Calculated properties

Compound, Space group, Case, Functional, Remark, Result
BaSrLaNbO6, Cm, -, HSE06, -, formation energy -3.10 eV/atom
Mn2CoGe, F-43m, under biaxial strain of -3% in the (001) plane, PET-OMat-S (machine-learned potential), without LO-TO splitting, highest Γ-point phonon frequency 273 cm^-1
GaAl2N3, P3m1, at 3 gigapascals, r2SCAN, without LO-TO splitting, highest Γ-point phonon frequency 811 cm^-1
Y2PdAg, Amm2, -, HSE06, -, lowest zone-centre optic mode frequency (negative when imaginary) 85.04 cm^-1